First-principles data

Crystal & Space group & System & Functional & Result \\
\hline
UAs & Fm-3m & Zn substituting for As, 1 in 16 & DFT (PBEsol) & substitutional energy 3.58 eV \\
SnBa3Cl2(001) slab & Immm & film 13.7 angstroms in thickness & DFT (LDA) & surface energy σ 0.36 J/m² \\